Calculated properties

We ran MACE-MPA-0 (machine-learned potential) on Zr3C2N (P-3m1, trigonal) and found that its G_VRH is 182.6 GPa, its Hill-averaged Young's modulus is 445.3 GPa, its second-order elastic constant C11 is 508.4 GPa, its second-order elastic constant C12 is 145.2 GPa, its second-order elastic constant C13 is 145.8 GPa and its second-order elastic constant C33 is 488.3 GPa. When TiSi2S6 (P-31m, trigonal) is calculated with HISS, the G_VRH is 73.35 GPa, the Hill-averaged Young's modulus is 183.6 GPa, the second-order elastic constant C11 is 229.0 GPa, the second-order elastic constant C12 is 88.20 GPa, the second-order elastic constant C13 is 73.85 GPa and the second-order elastic constant C33 is 186.9 GPa.